First-principles data

crystal, system, theory, remark, isotropic hyperfine constant a_iso of ¹³⁹La [MHz], anisotropic ¹³⁹La hyperfine coupling constant b (A∥ = a + 2b) [MHz]
A-type lanthanum sesquioxide, "complex of an Y dopant on a La site and an O vacancy, charge -1, spin 1/2, on the O site with 6 La at a mean 2.73 Å, about C1 symmetry, nucleus: La with 7 O at 2.35 to 2.83 Å, 3.84 Å from the atom with the most spin", HSE06 hybrid DFT, this charge is never the stable one; the defect's images may have set the spin's place; the isotropic part lacks core polarization, -10.5, 3.76